Crystal  Space group  System  Theory  Remark  Result
La9In3N2  P-3m1  Sn substituting for In (site 2 of 2), 1 in 6  hybrid DFT (HSE06)  -  average DOS within approximately ±0.4 eV of the Fermi level 0.613 states/eV per atom
N2 Ta1 Y1  No. 62  -  DFT (PBEsol)  -  bulk modulus B 237 GPa
RbK3Te2Br8I4  Pm  -  hybrid DFT (HSE06)  -  calculated band gap 2.55 eV
As8 Ga3 In5  No. 6  neutral Ga vacancy (site 1 of 3), 32-atom simulation cell, with respect to the elemental phases  r2SCAN+D3(BJ)-ATM  doubtful  defect formation enthalpy ΔHf 3.57 eV
Pd1 Pt2 Se6  No. 162  sheet, 1-layer-thick film  HSE06+D3(BJ)  -  calculated minimum direct band gap 1.770 eV
I6 Se2 Sr6 Te1  No. 12  -  rMS-RPBEl  doubtful: it includes the strain energy of another functional's geometry  Sr2TeI2–Sr2SeI2 mixing energy (R-3m endmembers as reference) 4.193 meV per atom
antifluorite Mg2C  -  Pd replacing Mg, 6.25% Pd substitution  DFT (r2SCAN)  doubtful: the moment doesn't fit the electron count, so bands are partly filled on this k-mesh  net magnetic moment of the simulation cell (spin only) 1.476 μB; highest spin moment of any atom 0.349 μB
Br6 Hf1 V1  No. 162  S replacing Br, 1/18 substitution  HLE16  -  net magnetic moment of the simulation cell (spin only) 8 μB; highest spin moment of any atom 2.922 μB
Ga11 Nb1 Se18  No. 1  -  SCAN+rVV10  -  highest spin moment of any atom 1.333 μB
Co1 Cr2  No. 139  -  optB88-vdW  -  calculated band gap 0.00 eV
Pt3 Si8 Ti4 Zr1  No. 6  Co replacing Pt (site 2 of 3), 1/6 substitution  hybrid DFT (HSE06)  -  average DOS within approximately ±0.4 eV of the Fermi level 0.379 states/eV per atom
Sr3PbTe4  P4/mmm  -  DFT (LDA)  -  calculated minimum direct band gap 1.345 eV
Al1 As2 In2 P1  No. 1  neutral As self-interstitial, 24-atom supercell  DFT (PBEsol)  -  largest host-atom relaxation distance 1.263 angstrom
Ti3TaRu4  P4/mmm  neutral Ta-on-Ru antisite (8-fold site), 32-atom cell, from the pure elements  r2SCAN+D3(BJ)+SOC  doubtful: it includes the strain energy of another functional's geometry  defect formation enthalpy ΔHf 1.63 eV
Al6 As1 Sb5  No. 5  P replacing Sb (site 2 of 3), 1/20 substitution  hybrid DFT (HSE06)  -  calculated largest gap near EF 1.614 eV; calculated HOMO-LUMO energy gap ΔEHL 1.614 eV
2H delafossite CuAlO2(10-10)  -  9.9 Å slab  PBEsol+U  -  IP 5.20 eV